Calculations on the N_O–Al_Hf pair in monoclinic hafnium dioxide (charge -1, spin 1/2, on the O site with 3 Hf at a mean 2.08 Å, about C1 symmetry, nucleus: O with 3 Hf at 2.04 to 2.14 Å, 2.81 Å from the atom with the most spin) with HSE06 (remark: this charge is never the stable one) yield a l = 1 component of the spin population in the atom's PAW sphere of 0.024 electrons. With HSE06, we obtain for C on Al's site next to a vacancy of Al in α-Al2O3 (R-3c) (charge -1, spin 1/2, about C1 symmetry, nucleus: O with 4 Al at 1.86 to 2.05 Å, 2.32 Å from the atom with the most spin) a l = 1 component of the spin population in the atom's PAW sphere of 0.107 electrons. Calculations on the N_O–Al_Si pair in quartz (silicon dioxide) (P3_221, trigonal) (charge 0, spin 1, about C1 symmetry, nucleus: O with 1 Si at 1.59 Å and 1 Al at 1.70 Å, 2.71 Å from the atom with the most spin) with HSE06 yield a l = 1 component of the spin population in the atom's PAW sphere of 0.044 electrons. Calculations on Ti on Si's site next to interstitial H in β-Si3N4 (P63/m) (charge -2, spin 1/2, about Cs symmetry, nucleus: N with 2 Si at 1.69 Å and 1 Ti at 2.07 Å, 2.07 Å from the atom with the most spin) with HSE06 yield a l = 1 component of the spin population in the atom's PAW sphere of -0.006 electrons. With HSE06, we obtain for O on N's site next to interstitial H in Si2N2O (Cmc21) (charge +1, spin 1/2, about C1 symmetry, nucleus: N with 3 Si at 1.72 to 1.73 Å, 2.52 Å from the atom with the most spin) (remark: this charge is never the stable one) a l = 1 component of the spin population in the atom's PAW sphere of 0.023 electrons.